DFT results

bare cubic TaN(100), distorted, surface Ta atom (bonded to 5 N and H, and to C of the adsorbate; 0.6 Å below the adsorbate-free surface's top heavy atom) beside intact adsorbed GaEt3, coverage 0.65 per nm² / r2SCAN+rVV10 (remark: the thin slab distorts; the surface is metastable, as it has a lower form) / d_min(Ta–N): 2.19 Å / largest bonded Ta–N distance: 2.40 Å / internuclear distance of the tantalum-hydrogen bond: 2.26 Å / r(Ta_surf–C_ads): 2.70 Å